First-principles data

r²SCAN on HSE06 geometries run on Si, C on a lattice site complexed with Zn on a lattice site, charge 0, spin 1, about C3v symmetry, nucleus: Si with 4 Si at 2.36 Å, 5.95 Å from the atom with the most spin, mean of 6 alike finished: net spin on the atom (in its Voronoi cell) = 0.016 electrons
HSE06 run on 4H-SiC [P63mc], N replacing C complexed with P replacing C, 4H polytype, charge +1, spin 1/2, on the hexagonal site of C and the hexagonal site of C, about C1 symmetry, nucleus: C with 4 Si at 1.87 to 1.89 Å, 3.26 Å from the atom with the most spin (remark: sensitive to the k-mesh) finished: net spin on the atom (in its Voronoi cell) = 0.029 electrons, net s spin on the atom (in its PAW sphere) = 0.003 electrons, net p spin on the atom (in its PAW sphere) = 0.006 electrons